First-principles data

Cl_O in a-InGaZnO<sub>4</sub> (at an O site originally bonded to Ga at 1.83 Å, Zn at 1.93 Å, Zn at 1.96 Å) was studied in DD-PBE0 (remark: a learned potential made the glass; not checked against measurements; one site in one model; includes a lasting rearrangement of the glass), where its (+/−) transition level below the conduction band equals -0.74 eV.